First-principles data

At the r2SCAN level, an O atom (bonded to 1 In, 1 Ga and 2 Zn; 3.55 Å from the defect) at an O vacancy holding one H (charge +1; as H on metal; the missing O was bonded to 1 In and 3 Ga; nearest metals Ga at 2.0 Å, Ga at 2.3 Å, Ga at 2.4 Å, In at 2.5 Å and Ga at 3.7 Å) in InGaZnO4 with an amorphous structure (remark: not checked against measurements; a learned potential made the glass; without the cell's charged background, about 0.2 eV higher per unit of positive charge; with the core hole its sign may differ) shows an initial-state ΔBE(O 1s) vs. the O mean in the defect-free film of -0.19 eV and a change in the atom's initial-state O 1s binding energy on introducing the defect of 0.05 eV.